Lu₂IrNi₃ in R-3m, No. 166; DFT-LDA (remark: doubtful: it includes the strain energy of another functional's geometry); heat of formation -0.62 eV atom⁻¹
ZrAu₂Ga in Fm-3m, No. 225; MS-PBEl; heat of formation -0.55 eV atom⁻¹
Sn₄SiGe₃ in R3m, No. 160; DFT (r2SCAN); heat of formation 0.11 eV atom⁻¹
CaAg2SiS4 in I-42m; vdW-DF-C09 (remark: doubtful: it relaxed to a cell whose proportions differ from the given one's by over 8%); heat of formation -0.93 eV atom⁻¹
Zn₂CdGe₃As₆ in C2, No. 5; r2SCAN+SOC (remark: doubtful: it includes the strain energy of another functional's geometry); heat of formation -0.16 eV atom⁻¹
AgTl₄AlSe₈ in P-42m, No. 111; r2SCAN+SOC; heat of formation -0.37 eV atom⁻¹
Cs₅CuAs₂ in R-3m, No. 166; hybrid DFT (HSE06); heat of formation -0.34 eV atom⁻¹
Ga₇P₄Sb₃ in R3m, No. 160; PET-OMAD-S (machine-learned potential); heat of formation -0.22 eV atom⁻¹
KRb₃Sr₄Bi₂As₂ in Imm2, No. 44; r2SCAN+SOC; heat of formation -0.90 eV atom⁻¹
Al5As2Sb3 in I-4m2; PBEsol+D3 (remark: doubtful: it includes the strain energy of another functional's geometry); heat of formation -0.22 eV atom⁻¹
Ti4O5 in I4/m; DFT (PBEsol); heat of formation -2.85 eV atom⁻¹
SrGe3Si in I4mm; DFT (PBEsol); heat of formation -0.22 eV atom⁻¹
HfTaIr₄Zn₂ in P4/mmm, No. 123; DFT-LDA (remark: doubtful: it includes the strain energy of another functional's geometry); heat of formation -0.62 eV atom⁻¹
Na3LaAc2Te6 in C2/m; DFT (PBEsol); heat of formation -1.36 eV atom⁻¹
AuCrO₂ in P6₃/mmc, No. 194; DFT (r2SCAN) (remark: not the ground state); heat of formation -1.59 eV atom⁻¹
GaAs in P6₃/mmc, No. 194; hybrid DFT (HSE06) (remark: doubtful: it includes the strain energy of another functional's geometry); heat of formation -0.02 eV atom⁻¹ [measured: GaAs (F-43m): formation enthalpy -17 kcal/mol (298 K)]
MgCd3Zn2Se6 in P1; r2SCAN+rVV10; heat of formation -0.87 eV atom⁻¹
Cd3PbS4 in Pm-3m; DFT-LDA; heat of formation -0.57 eV atom⁻¹
IrNiGe₄ in P4/mmm, No. 123; DFT (r2SCAN); heat of formation -0.17 eV atom⁻¹
CaLaPtCu in P3m1, No. 156; DFT (r2SCAN); heat of formation -0.63 eV atom⁻¹
Na4Be4As3P in I4mm; DFT (r2SCAN); heat of formation -0.52 eV atom⁻¹
CsTaOBrCl₃ in P1, No. 1; DFT (PBEsol); heat of formation -1.88 eV atom⁻¹
TlGeI₃ in R-3, No. 148; DFT (r2SCAN); heat of formation -0.60 eV atom⁻¹
Ca4Ga2Al in R-3m; SevenNet-0 (machine-learned potential); heat of formation -0.30 eV atom⁻¹
LaZn₃Ga in I4mm, No. 107; DFT (r2SCAN); heat of formation -0.49 eV atom⁻¹
As₃AlN₃Sb in Cm, No. 8; rev-vdW-DF2 (remark: doubtful: it includes the strain energy of another functional's geometry); heat of formation 0.20 eV atom⁻¹
NbOI₂ in C2, No. 5; r2SCAN+D3(BJ)-ATM; heat of formation -1.64 eV atom⁻¹
zinc-blende AlP in F-43m; RPA@r2SCAN; heat of formation -0.82 eV atom⁻¹ [measured: formation enthalpy -167 kJ/mol, or -0.865 eV/atom (zinc blende, 298 K)]
LaNiZn in P4/nmm, No. 129; DFT (PBEsol); heat of formation -0.30 eV atom⁻¹
HfHgCu₄ in F-43m, No. 216; WC; heat of formation -0.32 eV atom⁻¹
ZrSe₂I₂ in C2/m, No. 12; DFT-LDA; heat of formation -1.15 eV atom⁻¹
LaPdAs₂ in R-3m, No. 166; DFT (PBEsol); heat of formation -0.85 eV atom⁻¹